Q: What does DFT-HSE06 give for Br2 H4 Mg1 O2 (C2/m)?
A: The calculated widest band gap in the vicinity of the Fermi level is 5.858 eV and the calculated E_gap (HOMO-LUMO) is 5.858 eV.

Task: estimate the PET-OMat-S (machine-learned potential) result for Ga3 Mn1 Ni2 (P4/mmm).
Answer: Voigt–Reuss–Hill shear modulus 49.49 GPa, isotropic Young's modulus in the Voigt–Reuss–Hill (VRH) scheme 132.6 GPa, elastic constant C11 192.1 GPa, elastic constant C12 94.79 GPa, elastic constant C13 126.6 GPa and elastic constant C33 158.1 GPa